DFT results

zincblende InAs in F-43m, #216, Zn_In, charge state -1
functional: GGA-PBEsol
remark: its small supercell probably lowers the symmetry; the host's gap nearly or wholly closes in this functional
force constant k of the Zn–As stretch (4 nearest As atoms): 3.8 eV/Å²